formula, space group, system, functional, work function Φ [eV]
V20BeSi4C7, "Cmm2, no. 35", (010) surface plane, DFT-r2SCAN, 4.74
Sr19Al9N9, "C2/m, no. 12", (11-1) surface plane, r²SCAN+rVV10, 2.64
anti-rutile dititanium nitride, -, (101) surface plane, DFT-r2SCAN, 3.03
FeCo3Ga4, P4/mmm, (110) surface, DFT-r2SCAN, 4.81
Hf2Ga, "I4/mcm, no. 140", (332) surface plane, DFT-r2SCAN, 4.20
ordered Ta0.5Nb2.5C2, "C2/m, no. 12", (11-1) surface plane, r²SCAN+rVV10, 3.47
LaPd5, P6/mmm, (10-12) surface, DFT-r2SCAN, 4.12
Nb4CuSi, P4/mcc, (332) surface, DFT-r2SCAN, 4.21
Sr3Au2Zn3, "Cmcm, no. 63", (041) surface plane, DFT-r2SCAN, 2.76
1T'-TaTe2, C2/m, (001) surface, r²SCAN+rVV10, 4.93
Ti3B2, "P4/mbm, no. 127", (301) surface plane, DFT-PBEsol, 3.78
La3Pt8Ga3, "C2/m, no. 12", (20-1) surface plane, r²SCAN+rVV10, 4.32
Nb2Ni3Ga, "P63/mmc, no. 194", (10-12) surface plane, DFT-r2SCAN, 4.01
Pd5AlP, "P4/mmm, no. 123", (312) surface plane, DFT-r2SCAN, 4.54
Co4Ir, "I4/m, no. 87", (101) surface plane, DFT-r2SCAN, 4.51
Mn6AlSi, "C2/m, no. 12", (31-2) surface plane, DFT-r2SCAN, 4.43